substitutional Ta on Si sites at the (011) twin boundary of C54-TiSi₂ (one solute atom per 1.13 nm², with a the shortest axis and c the longest) was studied in RPBE (remark: not checked against measurements), where its min E_seg vs. substitutional solute in bulk TiSi₂ (E_seg < 0: segregation favored) equals -0.13 eV.